Simulation summary

SOGGA11 run on HfPtCu4 [F-43m] finished: near-Fermi-level density of states (DOS, window half-width ≈ 0.2 eV) = 0.490 states/eV per atom
DFT-LDA run on Ti2Al3 [Fdd2] finished: near-Fermi-level density of states (DOS, window half-width ≈ 0.2 eV) = 0.608 states/eV per atom
OFR2 run on LaTiPt2Zn [I-4m2], +0.75% biaxial strain in the (100) plane finished: near-Fermi-level density of states (DOS, window half-width ≈ 0.2 eV) = 1.057 states/eV per atom
r2SCAN+SOC run on MgRuAs [P4/nmm] finished: near-Fermi-level density of states (DOS, window half-width ≈ 0.2 eV) = 0.548 states/eV per atom
DFT-LDA run on MgCo2B2 [I4/mmm] finished: near-Fermi-level density of states (DOS, window half-width ≈ 0.2 eV) = 0.275 states/eV per atom
hybrid DFT (HSE06) run on Ti4WZn3 [P4/mmm] finished: near-Fermi-level density of states (DOS, window half-width ≈ 0.2 eV) = 0.488 states/eV per atom
vdW-DF-cx run on Au3Pd [P6_3/mmc], on the lattice of Au3Cu finished: near-Fermi-level density of states (DOS, window half-width ≈ 0.2 eV) = 0.295 states/eV per atom
TM run on B33 NiTi [Cmcm], -1.5% biaxial strain in the (001) plane, other dimensions held finished: near-Fermi-level density of states (DOS, window half-width ≈ 0.2 eV) = 0.639 states/eV per atom, mean carrier speed at the Fermi energy = 2.184 10⁵ m/s
DFT-LDA run on La3CoSn [Pm-3m], -1.6% biaxial strain in the (111) plane finished: near-Fermi-level density of states (DOS, window half-width ≈ 0.2 eV) = 0.750 states/eV per atom, strain energy Es = 5.316 meV per atom, average in-plane stress (σxx + σyy)/2 (tensile > 0) = -1.930 GPa
optB86b-vdW run on VNi5 [C2/m], +1.5% uniaxial strain along [001], other dimensions held finished: near-Fermi-level density of states (DOS, window half-width ≈ 0.2 eV) = 1.052 states/eV per atom
DFT-LDA run on WAu3 [P6_3/mmc] finished: near-Fermi-level density of states (DOS, window half-width ≈ 0.2 eV) = 0.875 states/eV per atom
MS0 run on YHf2N3 [I4/mmm] finished: near-Fermi-level density of states (DOS, window half-width ≈ 0.2 eV) = 0.234 states/eV per atom